Calculated properties

| compound | space group | system | functional | remark | result |
|---|---|---|---|---|---|
| 4H-carborundum | P63mc | substitutional phosphorus impurity at the carbon site adjacent to the nitrogen interstitial, 4H polytype, 0 charge state, C site with 4 Si neighbors at 1.88–1.90 Å | r2SCAN | such values missed their lab check; the frozen core may make Si's shifts 10 to 20% too large | Si 2p EB(defective) − EB(pristine) in the initial-state picture for an atom 1.6 Å from the defect centre 0.14 eV; Si 2p EB(defective) − EB(pristine) in the initial-state picture for an atom 1.9 Å from the defect centre -0.36 eV; Si 2p EB(defective) − EB(pristine) in the initial-state picture for an atom 2.5 Å from the defect centre -0.10 eV; Si 2p EB(defective) − EB(pristine) in the initial-state picture for an atom 2.6 Å from the defect centre -0.60 eV; Si 2p EB(defective) − EB(pristine) in the initial-state picture for an atom 3.1 Å from the defect centre 0.13 eV; Si 2p EB(defective) − EB(pristine) in the initial-state picture for an atom 3.3 Å from the defect centre 0.09 eV |
| diamond cubic elemental silicon | Fd-3m | indium substitutional adjacent to the fluorine interstitial, defect charge of 0 | r2SCAN | such values missed their lab check; one k-point can split like atoms by about 0.3 eV; the frozen core may make Si's shifts 10 to 20% too large | Si 2p EB(defective) − EB(pristine) in the initial-state picture for an atom 2.6 Å from the defect centre -0.47 eV; Si 2p EB(defective) − EB(pristine) in the initial-state picture for an atom 2.7 Å from the defect centre 0.82 eV; Si 2p EB(defective) − EB(pristine) in the initial-state picture for an atom 2.8 Å from the defect centre -0.43 eV; Si 2p EB(defective) − EB(pristine) in the initial-state picture for an atom 2.9 Å from the defect centre -0.41 eV; initial-state Si 2p BE shift vs. the perfect crystal (avg. of 2 atoms, 3.7 Å from defect center) -0.01 eV; initial-state Si 2p core-level binding energy shift relative to the pristine crystal, averaged over 2 atoms at 3.8 Å from the defect center (lower value of 2 inequivalent site types at that distance) -0.06 eV |
| alpha-quartz silicon(IV) oxide | - | substitutional arsenic impurity at the silicon site adjacent to a substitutional fluorine impurity at the oxygen site, defect charge of 0 | r2SCAN | such values missed their lab check | initial-state Si 2p core-level binding-energy shift relative to the perfect crystal (single atom 3.3 Å from the defect center, lower value of the 2 inequivalent sites at that distance) -0.18 eV; initial-state ΔEB(Si 2p) w.r.t. perfect crystal (one atom at r = 3.3 Å from defect center, higher-valued of 2 site types at this r) -0.11 eV; O 1s EB(defective) − EB(pristine) in the initial-state picture for an atom 3.5 Å from the defect centre -0.13 eV; O 1s EB(defective) − EB(pristine) in the initial-state picture for an atom 3.7 Å from the defect centre 0.08 eV; O 1s EB(defective) − EB(pristine) in the initial-state picture for an atom 3.8 Å from the defect centre -0.25 eV; O 1s EB(defective) − EB(pristine) in the initial-state picture for an atom 3.9 Å from the defect centre -0.02 eV |
| β-trisilicon tetranitride | - | substitutional oxygen impurity at the nitrogen site adjacent to the oxygen interstitial, charge state -1, at the N site with 3 Si neighbors at 1.73 Å | r2SCAN | such values missed their lab check; the frozen core may make Si's shifts 10 to 20% too large | Si 2p EB(defective) − EB(pristine) in the initial-state picture for an atom 0.7 Å from the defect centre -0.92 eV; Si 2p EB(defective) − EB(pristine) in the initial-state picture for an atom 2.9 Å from the defect centre -0.54 eV; initial-state Si 2p BE shift vs. the perfect crystal (avg. of 2 atoms, 3.5 Å from defect center) -0.15 eV; Si 2p EB(defective) − EB(pristine) in the initial-state picture for an atom 3.8 Å from the defect centre -0.25 eV |
| zinc-blende Si0.5Ge0.5 | - | oxygen interstitial, ordered alloy phase, net charge 0 | r2SCAN | such values missed their lab check; one k-point can split like atoms by about 0.3 eV; the frozen core may make Si's shifts 10 to 20% too large | Si 2p EB(defective) − EB(pristine) in the initial-state picture for an atom 1.6 Å from the defect centre 0.02 eV; Si 2p EB(defective) − EB(pristine) in the initial-state picture for an atom 3.0 Å from the defect centre -0.12 eV; Si 2p EB(defective) − EB(pristine) in the initial-state picture for an atom 3.1 Å from the defect centre -0.12 eV; Si 2p EB(defective) − EB(pristine) in the initial-state picture for an atom 3.5 Å from the defect centre -0.05 eV; initial-state Si 2p BE shift vs. the perfect crystal (avg. of 2 atoms, 3.7 Å from defect center) 0.03 eV; initial-state Si 2p BE shift vs. the perfect crystal (avg. of 2 atoms, 4.1 Å from defect center) 0.04 eV |
| sinoite (disilicon dinitride oxide) | - | missing oxygen atom adjacent to the hydrogen interstitial, defect charge of -1 | r2SCAN | such values missed their lab check; the frozen core may make Si's shifts 10 to 20% too large | Si 2p EB(defective) − EB(pristine) in the initial-state picture for an atom 1.1 Å from the defect centre -1.30 eV; Si 2p EB(defective) − EB(pristine) in the initial-state picture for an atom 1.9 Å from the defect centre -1.01 eV; Si 2p EB(defective) − EB(pristine) in the initial-state picture for an atom 3.1 Å from the defect centre -0.67 eV; Si 2p EB(defective) − EB(pristine) in the initial-state picture for an atom 3.4 Å from the defect centre -0.62 eV; Si 2p EB(defective) − EB(pristine) in the initial-state picture for an atom 3.7 Å from the defect centre -0.80 eV; initial-state Si 2p core-level binding-energy shift relative to the perfect crystal (single atom 3.9 Å from the defect center, lower value of the 2 inequivalent sites at that distance) -0.91 eV |
| HfSiO4 | I41/amd | B on Si's site, charge -1 | r2SCAN | such values missed their lab check; the frozen core may make Si's shifts 10 to 20% too large | Si 2p EB(defective) − EB(pristine) in the initial-state picture for an atom 3.6 Å from the defect centre -0.27 eV |